Formula & Space group & System & Method & Remark & Result \\
\hline
Ag$_{2}$SnBiTe$_{4}$ & P2/m & - & HSE06 hybrid DFT & - & DOS near E$_{F}$ (about ±0.4 eV) 0.215 states/eV per atom \\
La6NSe3S2 & C2/m & - & HSE06 hybrid DFT & - & computed electronic band gap 0.00 eV \\
VIr$_{8}$ & I4/mmm & - & MACE-MPA-0 (machine-learned potential) & - & c$_{44}$ 239.3 GPa; ν (Hill average) 0.274; polycrystalline longitudinal elastic wave velocity v$_{l}$ 5.740 km/s; polycrystalline shear wave velocity 3.201 km/s; elastic Debye temperature θ$_{D}$ 437.1 K \\
SnPb$_{3}$HgSe$_{5}$ & Cm & - & MACE-MPA-0 (machine-learned potential) & - & formation energy per atom -0.44 eV per atom \\
Co$_{2}$Hf$_{3}$Si$_{4}$ & C2/m & neutral missing hafnium atom (13-fold site), 27-atom simulation cell, with respect to the elemental phases & WC & doubtful: it includes the strain energy of another functional's geometry & ΔE$_{f}$ 3.25 eV \\
RbTlI$_{2}$ & R3m & (11-20) slab, 12.3 Å thick & DFT (PBEsol) & - & E$_{vac}$ − E$_{CBM}$ 2.33 eV \\
Zr$_{2}$TiCu & - & thin (110)-oriented layer, approx. thickness 11 Å, Au instead of the outermost Cu & DFT (PBEsol) & - & nearest-neighbor distance averaged over all atoms 2.820 Å; thickness between the outermost atoms 8.861 Å; nearest-neighbor distance between a substituted site and the rest of the film 2.807 Å \\
YbPt$_{3}$ & Pm-3m & (111) slab, 4.7 Å thick & SOGGA & doubtful & DOS near E$_{F}$ (about ±0.2 eV) 1.057 states/eV per atom \\
BaBi$_{5}$ & Immm & (100) slab, 10.1 Å thick & DFT (PBEsol) & - & surface energy γ 0.39 J/m² \\
CoAgCu$_{4}$ & P4mm & neutral missing cobalt atom, 54-site supercell & r2SCAN+rVV10 & - & DOS near E$_{F}$ (about ±0.4 eV) 0.417 states/eV per atom; spin polarisation of the electronic states near the Fermi level -28.72 %; cell spin magnetic moment 13.98 μB; maximum spin magnetic moment on a single atom 1.921 μB \\
Au$_{5}$InGe & P4/mmm & neutral boron interstitial defect, 28-site supercell & DFT-LDA & - & DOS near E$_{F}$ (about ±0.4 eV) 0.319 states/eV per atom \\
Sc$_{2}$GaSn$_{3}$ & - & thin (001)-oriented layer, approximately 8 Å thick, indexed in the ordered unit cell, with Ge on the outermost Sn sites & DFT-LDA & - & work function Φ 4.30 eV \\
Ga4PAs3 & P3m1 & neutral P-on-Ga antisite (site 7 of 8), 48-atom cell & r2SCAN meta-GGA & - & mean outward relaxation of the nearest neighbours around the defect 0.068 Å; largest displacement of a host atom 0.140 Å \\
La3Cu2Zn & P4/mmm & (110) surface, 7.7 Å film & HISS & - & DOS near E$_{F}$ (about ±0.2 eV) 0.734 states/eV per atom \\
Nb$_{3}$S$_{4}$ & P6$_{3}$/m & silver-on-niobium substitution, 1 out of 12 & HSE06 hybrid DFT & - & substitutional energy 3.35 eV \\
In4GaAlP6 & P3m1 & neutral P vacancy (site 2 of 6), 48-atom cell, from the pure elements & DFT (PBEsol) & doubtful & ΔE$_{f}$ 2.26 eV \\
YbTl$_{3}$ & Pm-3m & (111) slab, 5.4 Å thick & MVS & doubtful & DOS near E$_{F}$ (about ±0.2 eV) 0.375 states/eV per atom \\
PbO2 & Pnma & Ga substituting for Pb, 1 in 8 & r2SCAN meta-GGA & - & lattice constant a 8.103 Å; cell length b 3.477 Å; c-axis lattice parameter 5.598 Å; average of the 7 shortest interatomic distances from the doping site 2.192 Å; ΔV$_{atom}$/V$_{atom}$ -1.515 % \\
Mn2Co2Ni2Au2N & Fmmm & - & optB88-vdW & - & DOS near E$_{F}$ (about ±0.4 eV) 0.811 states/eV per atom; spin polarisation of the electronic states near the Fermi level -21.81 %; maximum spin magnetic moment on a single atom 3.028 μB \\
Al$_{2}$BPAs$_{2}$ & P3m1 & (11-20) slab, 5.6 Å thick & DFT (PBEsol) & - & surface energy γ 0.43 J/m² \\
Fe$_{6}$PtPdNi$_{2}$ & P4mm & - & AM05 & - & DOS near E$_{F}$ (about ±0.2 eV) 0.868 states/eV per atom; spin polarisation of the electronic states near the Fermi level -62.31 %; maximum spin magnetic moment on a single atom 2.890 μB \\
In$_{2}$GaAl$_{4}$P$_{7}$ & Imm2 & neutral missing indium atom, 28-atom simulation cell, with respect to the elemental phases & vdW-DF-C09 & doubtful: it includes the strain energy of another functional's geometry & ΔE$_{f}$ 3.90 eV \\
Hf$_{3}$InN$_{2}$ & P6$_{3}$/mmc & cadmium-on-indium substitution, 1 out of 6 & HSE06 hybrid DFT & doubtful: it includes the strain energy of another functional's geometry & substitutional energy 0.68 eV \\
plutonium triiodide & Cmcm & 2D sheet, 1 layer thick & MVS & - & ionization energy 6.04 eV \\